DFT results

Task: estimate the WC result for Y$_{2}$ScAg$_{3}$ in P4/mmm.
Answer: calculated band gap 0.00 eV

Task: estimate the ωB97X result for LiCo2GaO4 in I-42m.
Answer: calculated band gap 8.13 eV

Task: estimate the HISS result for InGaNSb in R3m.
Answer: calculated band gap 0.00 eV

Q: What does PBEsol+DMFT give for La$_{4}$Fe$_{2}$Zn$_{2}$BC in I4/mmm?
A: The calculated band gap is 0.00 eV.